Compound & Case & Method & Remark & Result \\
\hline
gaseous CF2ClI & name: chlorodifluoroiodomethane & ωB97X-D3(BJ) & - & zero-point energy 0.335 eV; lowest harmonic wavenumber 191 cm-1; highest harmonic wavenumber 1165 cm-1 \\
gaseous RuClBr3⁻ & quartet, anion of: tribromochlororuthenium & ωB97X-D3(BJ) & a ground state's spin is unsure & zero-point energy 0.096 eV; lowest harmonic wavenumber 22 cm-1; highest harmonic wavenumber 353 cm-1 \\
gaseous AlH3(OMe2)⁻ & doublet, in loosely held pieces, anion of: (dimethyl ether)trihydridoaluminium & ωB97X-D3(BJ) & the ion is at best metastable & zero-point energy 2.670 eV \\
gaseous Sn(OH)(OiPr)⁺ & doublet, cation of: hydroxo(isopropoxo)tin & ωB97X-D3(BJ) & - & zero-point energy 2.966 eV \\